Simulation summary

With optPBE-vdW, we obtain for SnWO5 in C2 (+2% uniaxial strain along [010]) a hole effective mass (harmonic mean over directions) of 3.171 m_e. Calculations on alpha-tin monoselenide in Pnma, No. 62 (+1.2% shear, axes [100] and [010]) with LDA yield a hole effective mass (harmonic mean over directions) of 0.211 m_e, an E(ε) − E(0) of 0.159 meV atom⁻¹ and a shear stress of 0.160 GPa. As measured, unstrained SnSe (orthorhombic, distorted NaCl, Pnma) has a hole mass of 0.15 m_e. Calculations on hexachlorobenzene (C6Cl6) with r2SCAN+D3(BJ) (remark: doubtful) yield a hole effective mass (harmonic mean over directions) of 1.869 m_e. Calculations on Ga2O3 in C2/m with PBEsol yield a hole effective mass (harmonic mean over directions) of 2.780 m_e. With BEEF-vdW, we obtain for monoclinic Ga3B2As4Sb in Cm, No. 8 a hole effective mass (harmonic mean over directions) of 0.141 m_e. With SCAN+rVV10, we obtain for trigonal Mg2HgZnS4 in P3m1, No. 156 a hole effective mass (harmonic mean over directions) of 0.481 m_e. Calculations on monoclinic C10Br8 in P21/c, No. 14 with SOGGA yield a hole effective mass (harmonic mean over directions) of 1.729 m_e. With rVV10, we obtain for triclinic C4H4Cl2 in P-1, No. 2 (at 6 GPa) a hole effective mass (harmonic mean over directions) of 1.511 m_e. With TASK, we obtain for RbTlLi2Cd2Te4 in C222 (remark: doubtful) a hole effective mass (harmonic mean over directions) of 0.564 m_e. With PBEsol, we obtain for tetragonal Sn2HfO4 in P42/mbc, No. 135 a hole effective mass (harmonic mean over directions) of 1.200 m_e, a G_VRH of 15.26 GPa, a polycrystalline Young's modulus (Hill) of 42.15 GPa, a single-crystal elastic constant C11 of 63.90 GPa and a single-crystal elastic constant C12 of 63.21 GPa. With PBEsol, we obtain for tetragonal Ba4SnBr10 in I4/m, No. 87 a hole effective mass (harmonic mean over directions) of 1.659 m_e. Calculations on SrTa2Sb2O11 in Cm with mTASK (remark: doubtful) yield a hole effective mass (harmonic mean over directions) of 8.373 m_e. With r2SCAN, we obtain for Pb5CdSe3Te3 in P3m1 (-3% biaxial strain in the (11-20) plane) a hole effective mass (harmonic mean over directions) of 0.219 m_e, an E(ε) − E(0) of 13.78 meV atom⁻¹ and a mean in-plane stress σ_∥ (positive = tensile) of -2.516 GPa. With PBEsol+D3(BJ), we obtain for triclinic C10H2F4O2Se in P-1, No. 2 (remark: doubtful) a hole effective mass (harmonic mean over directions) of 7.180 m_e. With vdW-DF3-opt1, we obtain for monoclinic C2H4P4 in Cc, No. 9 (at 3 GPa) a hole effective mass (harmonic mean over directions) of 1.263 m_e. With SCAN+rVV10, we obtain for orthorhombic KNa2P in Pmmn, No. 59 (remark: doubtful) a hole effective mass (harmonic mean over directions) of 0.465 m_e. Calculations on rhombohedral NaCl (table salt) in R3m, No. 160 (at the lattice parameters of AgCl) with PBEsol (remark: doubtful) yield a hole effective mass (harmonic mean over directions) of 2.053 m_e. Calculations on tetragonal CsRbCa2Sb2 in P4mm, No. 99 with HSE06 (remark: doubtful) yield a hole effective mass (harmonic mean over directions) of 2.234 m_e. With r2SCAN, we obtain for triclinic Tl4SiGeS10 in P1, No. 1 (at the lattice parameters of In4SiGeS10) (remark: doubtful) a hole effective mass (harmonic mean over directions) of 0.938 m_e. With AM05, we obtain for trigonal In2Zn2O5 in P-3m1, No. 164 (at the lattice parameters of Sc2Zn2O5) a hole effective mass (harmonic mean over directions) of 1.574 m_e. With PBEsol, we obtain for orthorhombic Cs2AuBi in Cmcm, No. 63 ((100) in-plane biaxial strain of +3%, no out-of-plane cell relaxation) a hole effective mass (harmonic mean over directions) of 1.122 m_e, an E(ε) − E(0) of 7.103 meV atom⁻¹ and a mean in-plane stress σ_∥ (positive = tensile) of 0.850 GPa. With HSE06, we obtain for Ca2Cu2Cr2TeS5 in Pm (remark: doubtful) a hole effective mass (harmonic mean over directions) of 1.130 m_e. Calculations on orthorhombic Al5GaP5As in Pmm2, No. 25 (+6.75% shear, axes [001] and [010]) with GLLB-SC yield a hole effective mass (harmonic mean over directions) of 0.365 m_e. With r2SCAN+rVV10, we obtain for monoclinic InNF in C2/m, No. 12 a hole effective mass (harmonic mean over directions) of 1.340 m_e.